Simulation summary

crystal & case & functional & remark & result \\
\hline
one aluminum atom incorporated on the silicon sublattice of NiSi at 4.9 Å below the Ni/Si-terminated (111) face & indexed with b < a < c & r²SCAN+rVV10 on rescaled rev-vdW-DF2 geometries & the same calculation in rev-vdW-DF2 missed its lab check on pure metals & ΔE$_{sub}$ (Al from Al(s), Si to Si(s)) -0.06 eV \\
P in place of one Al atom 4.7 Å below the Al-terminated θ-CuAl2(001) surface & - & BEEF-vdW on rescaled rev-vdW-DF2 geometries & the same calculation in rev-vdW-DF2 missed its lab check on pure metals & ΔE$_{sub}$ (P from PH$_{3}$(g) − 3/2 H$_{2}$(g), Al to Al(s)) 0.51 eV \\